Calculated properties

We ran harmonic transition-state theory on r²SCAN+rVV10//rev-vdW-DF2 on the reaction C2H4* → CH2CH* + H* on Rh(111) precovered with 6.0 CH3C per nm² (1.01 nm² cell) (remark: the same calculation in rev-vdW-DF2 missed its lab check on clean surfaces' barriers; the slab's lower magnetic state isn't used) and found that its log10 of the rate constant of the forward reaction in s⁻¹ at 200 °C is 7.7, its log10 of the rate constant of the forward reaction in s⁻¹ at 300 °C is 8.6, its log10 of the rate constant of the forward reaction in s⁻¹ at 400 °C is 9.2 and its common logarithm of the rate constant of the back reaction in s⁻¹ per site, at 300 °C and unit coverages is 6.6. When the surface reaction CC(C)CHCHCC_ads → CCHCHC(C)C_ads + C_ads over Ru(10-15) is calculated with harmonic transition-state theory on r²SCAN+rVV10//rev-vdW-DF2 (remark: the same calculation in rev-vdW-DF2 missed its lab check on barriers), the log10 of the rate constant of the forward reaction in s⁻¹ at 200 °C is -6.4, the log10 of the rate constant of the forward reaction in s⁻¹ at 300 °C is -3.0, the log10 of the rate constant of the forward reaction in s⁻¹ at 400 °C is -0.5 and the common logarithm of the rate constant of the back reaction in s⁻¹ per site, at 300 °C and unit coverages is -0.9.